Q: What does r2SCAN give for monoclinic Mg4Al3 (C2/m, #12)?
A: The average atomic basin volume of magnesium from Bader analysis is 7.6 Å^3 and the average atomic basin volume of aluminum from Bader analysis is 35.3 Å^3.

Task: estimate the r2SCAN+rVV10 result for monoclinic Tl3Nd2DyTe6 (C2/m, #12).
Answer: average atomic basin volume of thallium from Bader analysis 32.1 Å^3, average atomic basin volume of neodymium from Bader analysis 21.5 Å^3, average atomic basin volume of dysprosium from Bader analysis 18.1 Å^3 and average atomic basin volume of tellurium from Bader analysis 44.2 Å^3

Task: estimate the r2SCAN result for Ag4AuF5 (Immm).
Answer: average atomic basin volume of silver from Bader analysis 17.1 Å^3, average atomic basin volume of gold from Bader analysis 21.1 Å^3 and average atomic basin volume of fluorine from Bader analysis 13.3 Å^3

Q: What does r2SCAN give for LaSc5In3 (P-62m)?
A: The average atomic basin volume of lanthanum from Bader analysis is 26.2 Å^3, the average atomic basin volume of scandium from Bader analysis is 14.9 Å^3 and the average atomic basin volume of indium from Bader analysis is 40.0 Å^3.